WMoS2Se2 (Pm), -1.5% biaxial strain in the (001) plane; GFN1-xTB (tight binding); directionally averaged hole effective mass (harmonic mean) 0.740 mₑ; energy relative to the unstrained structure 5.120 meV atom⁻¹; half-trace of the in-plane stress tensor (compression negative) -3.086 GPa
Li6InAuS4 (R-3); GGA-PBEsol (remark: doubtful); directionally averaged hole effective mass (harmonic mean) 0.761 mₑ
GeO2 (germanium oxide) (Fddd); GGA-PBEsol (remark: doubtful); directionally averaged hole effective mass (harmonic mean) 2.434 mₑ
Cs2HgCl4 (cesium tetrachloromercurate) (P2_1), +1.6% (010) biaxial strain, out-of-plane dimension fixed; PBEsol+D3(BJ) (remark: doubtful: it relaxed to a cell whose proportions differ from the given one's by over 8%); directionally averaged hole effective mass (harmonic mean) 1.001 mₑ; energy relative to the unstrained structure 1.934 meV atom⁻¹; half-trace of the in-plane stress tensor (compression negative) 0.579 GPa
InGaAlP3 (P3m1), +1% (0001) biaxial strain; GGA-PBEsol; directionally averaged hole effective mass (harmonic mean) 0.224 mₑ; energy relative to the unstrained structure 2.152 meV atom⁻¹; half-trace of the in-plane stress tensor (compression negative) 1.610 GPa
ordered Hf0.25Zr0.75O2 (P-4m2); GGA-PBE (remark: doubtful); directionally averaged hole effective mass (harmonic mean) 1.553 mₑ
CaH2GeO4 (I-42d), under 6 GPa pressure; GGA-PBEsol (remark: doubtful); directionally averaged hole effective mass (harmonic mean) 2.344 mₑ
WSeS, sheet, +1.5% uniaxial strain along a shortest lattice vector; GFN1-xTB (tight binding); directionally averaged hole effective mass (harmonic mean) 0.759 mₑ; energy relative to the unstrained structure 2.272 meV atom⁻¹; in-plane uniaxial stress (+ tensile, − compressive) 1.565 N/m
Cd5ZnSSe5 (Cm), uniaxially strained by +2.4% along [010], zero transverse strain; r2SCAN meta-GGA; directionally averaged hole effective mass (harmonic mean) 0.284 mₑ; energy relative to the unstrained structure 3.418 meV atom⁻¹; applied uniaxial stress (σ > 0 for tension) 1.891 GPa
PbLa2SnO6 (R3); GGA-PBE (remark: doubtful); directionally averaged hole effective mass (harmonic mean) 2.474 mₑ
ordered Ge1.5Si1.5N4 (Imm2); GGA-PBE; directionally averaged hole effective mass (harmonic mean) 0.760 mₑ
K2Ge2Br3I3 (Cm); PBE+D3(BJ); directionally averaged hole effective mass (harmonic mean) 0.075 mₑ